crystal	symmetry	case	theory	remark	transition level above the bulk valence band (+1/0, at the core) [eV]	transition level above the bulk valence band (0/-1, at the core) [eV]	transition level above the bulk valence band (+1/0, in the bulk) [eV]	transition level above the bulk valence band (0/-1, in the bulk) [eV]	transition level above the bulk valence band (-1/-2, in the bulk) [eV]
AlN (aluminum nitride)	P6₃mc, hexagonal	Ni_Al at a c-type screw threading dislocation, screw dislocation, b = [0001], line parallel to b, lowest-energy core configuration found, 1 defect per 10.0 Å of dislocation length	r2SCAN	not checked against measurements	1.71	1.91	0.08	2.02	4.18